crystal	symmetry	system	functional	remark	result
tetragonal Ti2Nb2AgCu5	P4mm	-	DFT-r2SCAN	-	heat of formation 0.05 eV per atom
Ca5O4Se	C2/m	-	DFT-r2SCAN	-	atomic volume 16.9 Å³ per atom
monoclinic C10H4N4S4	P21/c	pressurized to 4 GPa	rVV10	-	electron band mass 2.44 m_0
tetragonal MnAl2	P4/mmm	lattice fixed to that of MnGa2	DFT-PBEsol	-	C12 9.76 GPa; C13 50.84 GPa; C33 181.1 GPa; C44 79.12 GPa; largest on-site spin moment 1.276 Bohr magnetons; Poisson's ratio (Voigt–Reuss–Hill average) 0.212
orthorhombic MnNi5Ga6	Immm	-	DFT-HSE06	not the ground state; doubtful: it relaxed to a cell whose proportions differ from the given one's by over 8%	atomic volume 12.6 Å³ per atom
body-centered cubic Ag	-	under uniaxial strain of +3.6% in the [001] direction, other dimensions fixed	DFT-r2SCAN	-	electronic DOS in a window of about ±0.2 eV centered on the Fermi energy 0.272 states/eV per atom; Fermi velocity averaged over the Fermi surface 14.47 10⁵ m/s; strain energy 4.078 meV/atom; axial stress under uniaxial loading (tensile positive) 2.641 GPa
monoclinic PbHgTe2	C2/m	ordered, space group R-3m	OFR2	-	electronic DOS in a window of about ±0.4 eV centered on the Fermi energy 0.339 states/eV per atom
trigonal Re2Sn2S7Se	P3m1	-	TM	-	calculated bandgap 0.00 eV
fcc Kr	-	-	sX-LDA	doubtful	mh* (harmonic average over directions) 2.209 m_0
tetragonal Sc3Cu4	I4/mmm	-	MACE-MPA-0 (machine-learned potential)	-	bulk elastic modulus 79 GPa
trigonal PbGeSeO6	P312	ε_[0001] = +1.5%, uniaxial	N12	-	strain energy 0.893 meV/atom; axial stress under uniaxial loading (tensile positive) 1.932 GPa
NdCuGa3	I4mm	-	DFT-HSE06	-	calculated bandgap 0.00 eV